Simulation summary

Crystal  Symmetry  Case  Theory  Remark  Result
ordered ZnSnAs0.5PSb0.5  P1  -  r²SCANh  -  computed Eg 0.98 eV
BaCu2GeS4  P3121  neutral H interstitial defect (H_i), cell size N_atoms = 24  r²SCAN+D3(BJ)-ATM  -  net μ_spin per cell 1 μB; largest local magnetic moment (spin contribution) 0.191 μB
palladium platinum nickel telluride PdPtNiTe6  P312  -  HSEsol  -  DOS near EF (about ±0.4 eV) 0.349 states/eV per atom
intermetallic TiTaWAl  -  slab cut parallel to the (110) plane, ca. 12 Å thick  DFT (r2SCAN)  -  WF 4.87 eV
A15 V3Ni  -  Cd substituting for Ni (Cd_Ni), substituted fraction x = 1/8  SevenNet-0 (machine-learned potential)  -  energy of substitution 2.35 eV
intermetallic Pt7Ag5  P2/m  (100)-oriented surface, film 11.9 angstroms in thickness  r²SCAN+SOC  doubtful: it includes the strain energy of another functional's geometry  γ_surf 1.73 J/m2
ordered In1.5Al0.5NAs  Pm  -  DFT (PBEsol)  -  DOS near EF (about ±0.4 eV) 0.112 states/eV per atom
intermetallic TiCoAl  I4mm  (100)-oriented surface, film 5.6 angstroms in thickness  PBEsol+SOC  -  DOS near EF (about ±0.2 eV) 1.176 states/eV per atom; largest local magnetic moment (spin contribution) 0.901 μB; maximum magnitude of the site-projected orbital moment 0.070 μB
dysprosium iron silicide DyFeSi  P4/nmm  -  PBEsol+DMFT  -  largest paramagnetic-state d-shell local moment at long times 0.314 μB; max. instantaneous d moment 1.703 μB; ratio of the quasiparticle effective mass to the band mass 1.274
hafnium titanium molybdenum nitride HfTi4MoN6  C2/m  -  DFT (r2SCAN)  -  average volume per atom 10.0 Å³/atom
ordered Cd0.875Zn0.125S  Amm2  P substituting for S (P_S) (site 1 of 6), substituted fraction x = 1/16  DFT (r2SCAN)  doubtful  net μ_spin per cell 0.333 μB; largest local magnetic moment (spin contribution) 0.130 μB
Yb4H4Br3Cl  I4mm  -  DFT (r2SCAN)  -  computed Eg 0.82 eV